Calculated properties

gas-phase proton-transfer reaction SiH(OCH₃)₃ + H₂ → SiH₂(OCH₃)₂ + CH₃OH by transition-state theory with Eckart tunneling on ωB97M-V//ωB97X-D3(BJ) (remark: this method missed its lab check on rates) → log10 of the per-collision reaction probability at 100 °C in the high-pressure limit -34.2, log10 of the per-collision reaction probability at 200 °C in the high-pressure limit -27.9, log10 of the per-collision reaction probability at 300 °C in the high-pressure limit -23.7, log10 of the per-collision reaction probability at 400 °C in the high-pressure limit -20.8
the gas-phase protolysis BCl2CH3 + HCl → BCl3 + CH4 by transition-state theory with Eckart tunneling on ωB97M-V//ωB97X-D3(BJ) (remark: this method missed its lab check on rates) → log10 of the per-collision reaction probability at 100 °C in the high-pressure limit -22.6, log10 of the per-collision reaction probability at 200 °C in the high-pressure limit -18.7, log10 of the per-collision reaction probability at 300 °C in the high-pressure limit -16.2, log10 of the per-collision reaction probability at 400 °C in the high-pressure limit -14.3
gas-phase abstraction Sc(MeCp)3 + CH3 → Sc(cyclo[C(CH2)CHCHCHCH])(MeCp)2 + CH4 by transition-state theory with Eckart tunneling on ωB97M-V//ωB97X-D3(BJ) (remark: not checked against measurements) → log10 of the per-collision reaction probability at 100 °C in the high-pressure limit -8.9, log10 of the per-collision reaction probability at 200 °C in the high-pressure limit -8.1, log10 of the per-collision reaction probability at 300 °C in the high-pressure limit -7.4, log10 of the per-collision reaction probability at 400 °C in the high-pressure limit -6.9
gas-phase proton-transfer reaction Ta(OH)₂Br₃ + H₂O → Ta(OH)₃Br₂ + HBr by transition-state theory with Eckart tunneling on ωB97M-V//ωB97X-D3(BJ) (remark: this method missed its lab check on rates; a lower saddle may exist) → log10 of the per-collision reaction probability at 100 °C in the high-pressure limit -4.4, log10 of the per-collision reaction probability at 200 °C in the high-pressure limit -4.6, log10 of the per-collision reaction probability at 300 °C in the high-pressure limit -4.7, log10 of the per-collision reaction probability at 400 °C in the high-pressure limit -4.7
the gas-phase ligand exchange InCl3 + SiH(CH3)3 → InHCl2 + SiCl(CH3)3 by transition-state theory with Eckart tunneling on ωB97M-V//ωB97X-D3(BJ) (remark: not checked against measurements) → log10 of the per-collision reaction probability at 100 °C in the high-pressure limit -11.9, log10 of the per-collision reaction probability at 200 °C in the high-pressure limit -10.5, log10 of the per-collision reaction probability at 300 °C in the high-pressure limit -9.5, log10 of the per-collision reaction probability at 400 °C in the high-pressure limit -8.9
ligand exchange Zr(N(CH₃)₂)4 + SiH₂Cl₂ → Zr(N(CH₃)₂)3Cl + SiH₂ClN(CH₃)₂ in the gas phase by transition-state theory with Eckart tunneling on ωB97M-V//ωB97X-D3(BJ) (remark: not checked against measurements; overstated, as the saddle lies below the reactants) → log10 of the per-collision reaction probability at 100 °C in the high-pressure limit -2.1, log10 of the per-collision reaction probability at 200 °C in the high-pressure limit -3.2, log10 of the per-collision reaction probability at 300 °C in the high-pressure limit -3.8, log10 of the per-collision reaction probability at 400 °C in the high-pressure limit -4.3
gas-phase reaction of Al(CH₃CH(CH₃)O)(CH₃)₂ with CH₃OH to form Al(CH₃CH(CH₃)O)(CH₃O)(CH₃) and CH₄ by transition-state theory with Eckart tunneling on ωB97M-V//ωB97X-D3(BJ) (remark: this method missed its lab check on rates; overstated, as the saddle lies below the reactants) → log10 of the per-collision reaction probability at 100 °C in the high-pressure limit -4.5, log10 of the per-collision reaction probability at 200 °C in the high-pressure limit -4.8, log10 of the per-collision reaction probability at 300 °C in the high-pressure limit -5.0, log10 of the per-collision reaction probability at 400 °C in the high-pressure limit -5.1
AlH(CH₃)₂ + GeH₄ → AlH₂(CH₃) + GeH₃CH₃ (gas-phase ligand exchange) by transition-state theory with Eckart tunneling on ωB97M-V//ωB97X-D3(BJ) (remark: not checked against measurements) → log10 of the per-collision reaction probability at 100 °C in the high-pressure limit -21.1, log10 of the per-collision reaction probability at 200 °C in the high-pressure limit -17.6, log10 of the per-collision reaction probability at 300 °C in the high-pressure limit -15.3, log10 of the per-collision reaction probability at 400 °C in the high-pressure limit -13.6
gas-phase oxidative-addition pathway from CoCl₂ + CH₄ to CoH(CH₃)Cl₂ by transition-state theory with Eckart tunneling on ωB97M-V//ωB97X-D3(BJ) (remark: this method missed its lab check on rates; needs a change of spin, so may be far slower; may be far slower at low pressure) → log10 of the reaction probability per collision (100 °C, doublet path, high-pressure limit) -37.3, log10 of the reaction probability per collision (200 °C, doublet path, high-pressure limit) -30.1, log10 of the reaction probability per collision (300 °C, doublet path, high-pressure limit) -25.3, log10 of the reaction probability per collision (400 °C, doublet path, high-pressure limit) -21.9
the gas-phase ligand exchange Ir(hfac)(CO)2 + SiH3N(CH3)2 → Ir(N(CH3)2)(CO)2 + SiH3OC(CF3)(CHC(CF3)(O)), hfac: hexafluoroacetylacetonate by transition-state theory with Eckart tunneling on ωB97M-V//ωB97X-D3(BJ) (remark: not checked against measurements; a far lower saddle may exist) → log10 of the per-collision reaction probability at 100 °C in the high-pressure limit -16.9, log10 of the per-collision reaction probability at 200 °C in the high-pressure limit -13.6, log10 of the per-collision reaction probability at 300 °C in the high-pressure limit -12.5, log10 of the per-collision reaction probability at 400 °C in the high-pressure limit -11.8
the gas-phase ligand exchange Pt(CH2CHCH2)2 + SiH3N(CH3)2 → Pt(CH2CHCH2)(N(CH3)2) + SiH3CH2CHCH2 by transition-state theory with Eckart tunneling on ωB97M-V//ωB97X-D3(BJ) (remark: not checked against measurements) → log10 of the per-collision reaction probability at 100 °C in the high-pressure limit -20.4, log10 of the per-collision reaction probability at 200 °C in the high-pressure limit -17.6, log10 of the per-collision reaction probability at 300 °C in the high-pressure limit -15.8, log10 of the per-collision reaction probability at 400 °C in the high-pressure limit -14.5
gas-phase proton-transfer reaction Ru(NH₂)Cl₃ + NH₃ → Ru(NH₂)₂Cl₂ + HCl by transition-state theory with Eckart tunneling on ωB97M-V//ωB97X-D3(BJ) (remark: this method missed its lab check on rates; the pair may be trapped as a complex) → log10 of the per-collision reaction probability at 100 °C in the high-pressure limit -5.7, log10 of the per-collision reaction probability at 200 °C in the high-pressure limit -5.5, log10 of the per-collision reaction probability at 300 °C in the high-pressure limit -5.3, log10 of the per-collision reaction probability at 400 °C in the high-pressure limit -5.2